CrRh5 [Cmmm] by TM => net magnetization 0.1 Bohr magnetons per atom
Sm2CrMoO8 [I-4m2], +4.5% uniaxial strain along [001], other dimensions held by r²SCAN => net magnetization 1.0 Bohr magnetons per atom
Co2NiRu [#8], +4.5% biaxial strain in the (010) plane by OFR2 => net magnetization 1.1 Bohr magnetons per atom
CoFeMnPt [#44] by r²SCAN => net magnetization 0.0 Bohr magnetons per atom